r2SCAN+rVV10 predicts that the reaction Ru(acac)2(CO)2 → Ru(acac)2(CO)* + CO (Ru(acac)2(CO)2 = bis(acetylacetonato)dicarbonylruthenium) on m-ZrO2(-111) hydroxylated with 4.5 bridging OH nm⁻² (1.33 nm² of surface per supercell) (remark: this method missed its lab check on barriers; crowded by its periodic images; includes a rearrangement of the surface; the adsorbed molecule has a nearly broken bond) has an activation barrier relative to the adsorbed state of 2.81 eV.
r2SCAN+rVV10 gives the reaction C3H8ClSi* + H2O → SiMe3Cl + OH* at a full inhibitor layer of chlorotrimethylsilane (bound by SiMe3Cl → SiC3H8Cl* + ½ H2; 2.5 per nm²) on clean Ru(0001) surface (1.57 nm² of surface per supercell) (remark: this method missed its lab check on layers' densities and losses; a barrierless path may exist; a higher saddle may lie on the way; includes a rearrangement of the surface; other bonds change too; some of the layer's molecules broke further as it was packed) an activation barrier relative to the adsorbed state of 0.38 eV.
HSE06-D3(BJ)//r2SCAN+rVV10 gives the reaction C10H23Si* + H2 → C10H24Si + H* at a full inhibitor layer of (dimethylamino)dimethyl(octyl)silane (bound by SiMe2(nOct)(NMe2) + H* → SiC10H23* + C2H7N; 2.7 per nm²) on amorphous Al2O3 with 7.2 OH/nm² (1.11 nm² of surface per supercell) (remark: r2SCAN+rVV10 missed its lab check on layers' densities and losses; a lower path may exist; crowded by its periodic images; includes a surface proton's move; one patch of a glass that a learned potential made; other bonds change too; the slab has a lower form) an activation barrier relative to the adsorbed state of 2.39 eV.
RPBE//r2SCAN+rVV10 predicts that the reaction CHO2* + H2 → HCOOH + H* at a full inhibitor layer of HCOOH (bound by HCOOH → CHO2* + ½ H2; 5.6 per nm²) on bare TiN(100) (1.78 nm² cell) (remark: r2SCAN+rVV10 missed its lab check on layers' densities and losses; a higher saddle may lie on the way) has an activation barrier relative to the adsorbed state of 2.15 eV and an energy of the transition state with respect to the separated reactants of 2.16 eV.
rev-vdW-DF2//r2SCAN+rVV10 predicts that the reaction Ta(NtBu)(NMe2)3 → Ta(NtBu)(NMe2)2* + NMe2* (Ta(NtBu)(NMe2)3 = (tert-butylimido)tris(dimethylamido)tantalum) on clean Cu(111) surface (1.48 nm² of surface per supercell) (remark: r2SCAN+rVV10 missed its lab check on barriers) has an activation barrier relative to the adsorbed state of 0.64 eV and an energy of the transition state with respect to the separated reactants of -0.77 eV.
rev-vdW-DF2//r2SCAN+rVV10 gives the reaction Ru(tmm)(CO)2* + H2 → RuH(CO)2(tmm·H)* (and then RuC6H8O2 leaves to the gas) on amorphous HfO2 with 6.7 OH per nm², carrying the product of Ru(tmm)(CO)3 → Ru(tmm)(CO)2* + CO (1.19 nm² cell) (remark: not checked against measurements; one patch of a glass that a learned potential made) an activation barrier relative to the adsorbed state of 0.71 eV, an energy of the transition state with respect to the separated reactants of 0.59 eV, a reaction energy to the adsorbed products relative to the separated reactants (annealed surface) of -0.64 eV, a reaction energy between isolated reactants and isolated products, surface annealed of 0.01 eV and an E_des of the gaseous product of 0.65 eV.
HSE06-D3(BJ)//r2SCAN+rVV10 gives the reaction HfCl4 → HfCl3* + Cl* (opening one of the surface's Si-Si bonds) on Si0.5Ge0.5(100) with OH on the Si end and H on the Ge end of each dimer, placed on alternate sides of the row (1.22 nm² of surface per supercell) (remark: r2SCAN+rVV10 missed its lab check on barriers; a lower path may exist; one random arrangement of the alloy) an activation barrier relative to the adsorbed state of 2.80 eV and an energy of the transition state with respect to the separated reactants of 1.44 eV.
rev-vdW-DF2//r2SCAN+rVV10 gives the reaction Si-H* + MoCl5 → Si-MoCl4* + HCl on (0001) face of 4H-SiC with a single hydrogen atom on every outermost silicon (0.98 nm² of surface per supercell) (remark: r2SCAN+rVV10 missed its lab check on barriers; from a constrained structure, not a true saddle; on the hexagonally stacked one of this polytype's two terraces) an activation barrier relative to the adsorbed state of 2.08 eV and an energy of the transition state with respect to the separated reactants of 1.73 eV.
RPBE//r2SCAN+rVV10 predicts that the reaction C5H7O2* + H* → Hacac at a full inhibitor layer of acetylacetone (enol) (bound by Hacac + OH* → C5H7O2* + H2O; 2.5 per nm²) on non-crystalline RuO2 skin on Ru(0001) carrying 3.8 OH groups per nm² (native oxide of ruthenium, modelled) (1.57 nm² of surface per supercell) (remark: r2SCAN+rVV10 missed its lab check on layers' densities and losses; a higher saddle may lie on the way; a structure isn't fully relaxed; its electronic state is in doubt; one patch of a glass that a learned potential made; other bonds change too) has an Ea of 2.22 eV.
optB88-vdW//r2SCAN+rVV10 predicts that the reaction Ru(dmbd)(CO)2* + H2 → Ru(dmbd)(CO)(H2)* + CO on Si(100)-(2×1), with one H on each dimer atom, carrying the product of Ru(dmbd)(CO)3 → Ru(dmbd)(CO)2* + CO (1.18 nm² cell) (remark: not checked against measurements; other bonds change too) has an activation barrier relative to the adsorbed state of 1.80 eV, an energy of the transition state with respect to the separated reactants of 1.70 eV, a reaction energy from the separated reactants to the adsorbed products of 1.62 eV, an energy of the separated products relative to the separated reactants of 1.92 eV and an E_des of the gaseous product of 0.30 eV.
r2SCAN+rVV10 gives the reaction Ru(chd)(CO)3 → Ru(chd)(CO)2* + CO* (Ru(chd)(CO)3 = tricarbonyl(1,3-cyclohexadiene)ruthenium) on clean Pt(111) surface (1.07 nm² of surface per supercell) (remark: this method missed its lab check on barriers; a higher saddle may lie on the way; an unconfirmed saddle; its electronic state is in doubt; the adsorbed molecule has a nearly broken bond) an activation barrier relative to the adsorbed state of 0.07 eV.
r2SCAN+rVV10 gives the reaction Ru(CO)3(tmm·H)* + H2 → RuH(CO)3* + tmm·H2 on amorphous WO3 with 4.1 OH per nm² (a model of tungsten's native oxide), carrying the product of O-H* + Ru(tmm)(CO)3 → O-Ru(CO)3(tmm·H)* (1.46 nm² of surface per supercell) (remark: not checked against measurements; a higher saddle may lie on the way; an approximate top, which may be no true saddle; one patch of a glass that a learned potential made) an activation barrier relative to the adsorbed state of 1.26 eV and an energy of the transition state with respect to the separated reactants of 1.19 eV.
optB88-vdW//r2SCAN+rVV10 predicts that the reaction C11H26NSi* + H2O → C11H27NOSi + H* at a full inhibitor layer of (dimethylamino)dimethyl(octyl)silane (bound by SiMe2(nOct)(NMe2) → SiC11H26N* + CH3*; 1.3 per nm²) on bare W(110) (1.48 nm² cell) (remark: r2SCAN+rVV10 missed its lab check on layers' densities and losses; crowded by its periodic images; the adsorbed and transition states count from slightly different forms of the surface; the reference surface relaxed to a lower form) has an activation barrier relative to the adsorbed state of 1.36 eV.
ωB97M-V//r2SCAN+rVV10 gives the reaction Mo(PhEt)2 → Mo(PhEt)* + PhEt (Mo(PhEt)2 = bis(ethylbenzene)molybdenum) on beta-Si3N4 (0001) with 6.0 OH and 6.0 NH groups per nm² (1.50 nm² of surface per supercell) (remark: r2SCAN+rVV10 missed its lab check on barriers; a higher saddle may lie on the way; a lower path may exist; the slab has a lower form) an activation barrier relative to the adsorbed state of 2.41 eV and an energy of the transition state with respect to the separated reactants of 1.38 eV.
HSE06-D3(BJ)//r2SCAN+rVV10 gives the reaction Mo(C6H6)2 → Mo(C6H6)* + C6H6 on w-CoO(0001) with a bridging OH density of 5.7 × 10¹⁴ cm⁻² (Co native oxide model) (1.40 nm² of surface per supercell) (remark: r2SCAN+rVV10 missed its lab check on barriers; a lower path may exist) an activation barrier relative to the adsorbed state of 1.09 eV.
ωB97M-V//r2SCAN+rVV10 predicts that the reaction O-H* + MoO2Cl2 → O-MoOCl2(OH)* on hydroxylated (0001) surface of hexagonal La2O3 with 10.0 OH groups per nm² (1.20 nm² of surface per supercell) (remark: r2SCAN+rVV10 missed its lab check on barriers; a higher saddle may lie on the way; includes a surface proton's move; other bonds change too; the saddle may be that of another motion; the slab has a lower form; the surface has many forms, and lower ones may exist) has an activation barrier relative to the adsorbed state of 0.90 eV.
HSE06-D3(BJ)//r2SCAN+rVV10 gives the reaction Ru(PhEt)(Et-chd) → Ru(PhEt)* + Et-chd (Ru(PhEt)(Et-chd) = (1-ethyl-1,4-cyclohexadiene)(ethylbenzene)ruthenium) on SiO2 (amorphous, Si-CH3 surface density 4.1/nm²) (1.45 nm² of surface per supercell) (remark: r2SCAN+rVV10 missed its lab check on barriers; a lower path may exist; from a constrained structure, not a true saddle; may include the release of crowding strain; one patch of a glass that a learned potential made; the slab may have a lower form) an activation barrier relative to the adsorbed state of 2.81 eV and an energy of the transition state with respect to the separated reactants of 1.96 eV.
optB88-vdW//r2SCAN+rVV10 gives the reaction Ru(EtCp)(dmpd) → RuC14H20* (in which its Ru-C bond parts; Ru(EtCp)(dmpd) = (2,4-dimethylpentadienyl)(ethylcyclopentadienyl)ruthenium) on a-MoO3 surface (4.1 OH nm⁻²) representing the native oxide of molybdenum (1.46 nm² of surface per supercell) (remark: r2SCAN+rVV10 missed its lab check on barriers; a spin crossing wasn't calculated; an approximate top, which may be no true saddle; an electron probably moves on adsorption; its electronic state is in doubt; one patch of a glass that a learned potential made; the adsorbed molecule is an ion; the path was followed in a higher electronic state) an activation barrier relative to the adsorbed state of 0.72 eV.
optB88-vdW//r2SCAN+rVV10 predicts that the reaction C5H7O2* + H2O → Hacac + OH* at a full inhibitor layer of acetylacetone (enol) (bound by Hacac → C5H7O2* + H*; 2.6 per nm²) on clean (001) surface of C54-type TiSi2 (1.57 nm² of surface per supercell) (remark: r2SCAN+rVV10 missed its lab check on layers' densities and losses; includes a rearrangement of the surface; the slab has a lower form) has an activation barrier relative to the adsorbed state of 0.54 eV.
rev-vdW-DF2//r2SCAN+rVV10 predicts that the reaction N-H* + Ru(dmbd)(CO)3 → N-Ru(CO)3(dmbd·H)* (Ru(dmbd)(CO)3 = tricarbonyl(2,3-dimethylbutadiene)ruthenium) on a-Si2N2O surface with 1.7 NH2 nm⁻², 3.4 OH nm⁻² and 3.4 NH nm⁻² (1.18 nm² of surface per supercell) (remark: r2SCAN+rVV10 missed its lab check on barriers; a lower path may exist; its edge-sharing tetrahedra may be unusually reactive; one patch of a glass that a learned potential made; the slab has a lower form) has an activation barrier relative to the adsorbed state of 1.90 eV and an energy of the transition state with respect to the separated reactants of 1.21 eV.
RPBE//r2SCAN+rVV10 gives the reaction Hf(NEtMe)4 → Hf(NEtMe)3* + NEtMe* (with further changes of bonds; Hf(NEtMe)4 = tetrakis(ethylmethylamido)hafnium) on bare NiSi(010) slab cut from the Pnma cell with b as its shortest edge (2.26 nm² of surface per supercell) (remark: r2SCAN+rVV10 missed its lab check on barriers; other bonds change too; the saddle may be that of another motion; the slab has a lower form) an activation barrier relative to the adsorbed state of 1.01 eV and an energy of the transition state with respect to the separated reactants of 1.94 eV.
optB88-vdW//r2SCAN+rVV10 gives the reaction [C5H4N]* + MoCl5 → Cl* + [C5H4N]MoCl4* at a full inhibitor layer of pyridine (bound by pyridine → C5H4N* + ½ H2; 5.2 per nm²) on bare c-TaN(100) (distorted) (1.54 nm² of surface per supercell) (remark: not checked against measurements; a structure isn't fully relaxed; from a constrained structure, not a true saddle; the adsorbed precursor is ionized, so this holds only at about one per cell; the ideal slab's distortion is peculiar to this cell; the reference layer relaxed to a lower form) an activation barrier relative to the adsorbed state of 5.14 eV.
rev-vdW-DF2//r2SCAN+rVV10 gives the reaction Mo(PhEt)* + H2 → Mo(H2)* + PhEt (with the co-reactant's H-H bond parted) on AlN(0001), with NH2 on three in four of the top Al atoms and NH3 on the rest, carrying the product of Mo(PhEt)2 → Mo(PhEt)* + PhEt (1.00 nm² of surface per supercell) (remark: not checked against measurements; a lower path may exist; from a constrained structure, not a true saddle; its electronic state is in doubt; the polar slab has an unscreened field; the precursor's own reaction is doubtful) an activation barrier relative to the adsorbed state of 1.41 eV and an energy of the transition state with respect to the separated reactants of 1.34 eV.
r2SCAN+rVV10 predicts that the reaction Ru(chd)(CO)3 → Ru(CO)3* + chd* (Ru(chd)(CO)3 = tricarbonyl(1,3-cyclohexadiene)ruthenium) on clean Co(0001) surface (0.84 nm² of surface per supercell) (remark: this method missed its lab check on barriers; from a constrained structure, not a true saddle) has an activation barrier relative to the adsorbed state of 0.93 eV and an energy of the transition state with respect to the separated reactants of -1.89 eV.
r2SCAN+rVV10 predicts that the reaction C4H9S* → C4H9* + S* at a full inhibitor layer of butanethiol (bound by BuSH → C4H9S* + ½ H2; 6.5 per nm²) on clean (110) surface of NiAl (0.92 nm² of surface per supercell) (remark: this method missed its lab check on layers' densities and losses) has an Ea of 1.06 eV.
rev-vdW-DF2//r2SCAN+rVV10 predicts that the reaction 2 SiC4H11O3* → Si2C4H13O6* + C4H9* at a full inhibitor layer of butyltrihydroxysilane (bound by Si(nBu)(OH)3 → SiC4H11O3* + ½ H2; 5.2 per nm²) on bare Mo(110) (1.54 nm² cell) (remark: r2SCAN+rVV10 missed its lab check on layers' densities and losses; from a constrained structure, not a true saddle) has an Ea of 2.34 eV.